Q: What does PBEsol give for MgZn₄S₃Te₂ (#160) (remark: doubtful: the gap is so narrow that the bands may be inverted)?
A: The direction-averaged hole mass m_h (harmonic mean) is 0.329 m_e.

Q: What does r2SCAN+D3(BJ) give for a 2D sheet of Hf₂ZrSn₂S₁₀ (#8) (2-layer slab)?
A: The direction-averaged hole mass m_h (harmonic mean) is 0.448 m_e.

Q: What does r2SCAN+D3(BJ) give for a 2D sheet of Sn₄SSe₇ (#8) (2-layer slab)?
A: The direction-averaged hole mass m_h (harmonic mean) is 0.350 m_e.

Task: estimate the SG4 result for YBiSb₄O₈BrCl (#107).
Answer: direction-averaged hole mass m_h (harmonic mean) 0.683 m_e, Voigt–Reuss–Hill shear modulus 44.76 GPa, VRH Young's modulus 113.1 GPa, highest zone-center phonon frequency of the computed cell 530.1 cm-1, Voigt-Reuss-Hill Poisson ratio ν_VRH 0.263 and longitudinal wave velocity of the polycrystalline aggregate 4.539 km/s

Task: estimate the r2SCAN+rVV10 result for a sheet of InSbSe (Pm) (1 layer).
Answer: direction-averaged hole mass m_h (harmonic mean) 3.630 m_e

Q: What does r2SCAN give for Ga₆As₄PSb (#1)?
A: The direction-averaged hole mass m_h (harmonic mean) is 0.130 m_e and the mixing enthalpy with respect to Cm Ga₆P₅Sb and Cm Ga₆As₅Sb is 7.985 meV atom⁻¹.

Task: estimate the HSE06 result for Rb₂In₂Se₃S (#6) (remark: doubtful).
Answer: direction-averaged hole mass m_h (harmonic mean) 0.685 m_e

Task: estimate the PBEsol result for Fr₅AuBr₄ (#139).
Answer: direction-averaged hole mass m_h (harmonic mean) 0.643 m_e, Voigt–Reuss–Hill shear modulus 5.19 GPa, VRH Young's modulus 13.58 GPa, elastic stiffness coefficient c11 18.63 GPa and elastic stiffness coefficient c12 13.66 GPa

Task: estimate the r2SCAN result for Zn₂Cd₃STe₄ (#8).
Answer: direction-averaged hole mass m_h (harmonic mean) 0.443 m_e

Task: estimate the LDA result for a sheet of As2Se3 (P-3m1) (2 layers).
Answer: direction-averaged hole mass m_h (harmonic mean) 0.257 m_e

Q: What does LAK give for Sc₃InCr₂O₁₂ (#38) (remark: doubtful)?
A: The direction-averaged hole mass m_h (harmonic mean) is 2.083 m_e.

Task: estimate the r2SCAN result for SrCaYAgSe₄ (#10).
Answer: direction-averaged hole mass m_h (harmonic mean) 0.590 m_e, Voigt–Reuss–Hill shear modulus 27.28 GPa, VRH Young's modulus 70.38 GPa, mixing enthalpy with respect to P2/m Ca₂YAgSe₄ and P2/m Sr₂YAgSe₄ -11.48 meV atom⁻¹, Voigt-Reuss-Hill Poisson ratio ν_VRH 0.290 and longitudinal wave velocity of the polycrystalline aggregate 4.277 km/s

Q: What does r2SCAN give for Ba₂AgSbO₆ (#87) (remark: doubtful)?
A: The direction-averaged hole mass m_h (harmonic mean) is 1.992 m_e.

Task: estimate the r2SCAN result for CsCNSe (#62) (remark: doubtful).
Answer: direction-averaged hole mass m_h (harmonic mean) 2.783 m_e

Task: estimate the LDA result for a 2D sheet of CaCdI₄ (#12) (2-layer slab) (remark: doubtful).
Answer: direction-averaged hole mass m_h (harmonic mean) 1.095 m_e

Q: What does r2SCAN give for SnGeSTe (Pm)?
A: The direction-averaged hole mass m_h (harmonic mean) is 0.268 m_e.

Task: estimate the PBEsol result for CdZn₂Se₂Te (#156).
Answer: direction-averaged hole mass m_h (harmonic mean) 0.174 m_e, Voigt–Reuss–Hill shear modulus 21.42 GPa, VRH Young's modulus 56.80 GPa, elastic stiffness coefficient c11 87.00 GPa and elastic stiffness coefficient c12 38.49 GPa

Q: What does r2SCAN give for Ga₂Al₂Te₃Se₃ (#1)?
A: The direction-averaged hole mass m_h (harmonic mean) is 0.585 m_e and the mixing enthalpy with respect to Cc GaAlTe₃ and Cc GaAlSe₃ is 31.88 meV atom⁻¹.

Q: What does r2SCAN give for CsInBr₂ (#15)?
A: The direction-averaged hole mass m_h (harmonic mean) is 0.708 m_e.

Q: What does PBEsol give for Na₁₀AsPO₈Te₂ (#115) (remark: doubtful)?
A: The direction-averaged hole mass m_h (harmonic mean) is 1.763 m_e.

Q: What does HLE16 give for Ga₂AlAs₃ (#9)?
A: The direction-averaged hole mass m_h (harmonic mean) is 0.205 m_e.

Q: What does r2SCAN give for CsPbI₂Cl (#31) (remark: doubtful)?
A: The direction-averaged hole mass m_h (harmonic mean) is 1.333 m_e.

Task: estimate the r2SCAN+rVV10 result for a 2D sheet of LiCrBr₄ (#10) (2-layer slab).
Answer: direction-averaged hole mass m_h (harmonic mean) 0.856 m_e and highest spin moment of any atom 2.954 μB

Task: estimate the rVV10 result for a 2D sheet of SnZnSSe (#156) (1 monolayer).
Answer: direction-averaged hole mass m_h (harmonic mean) 2.011 m_e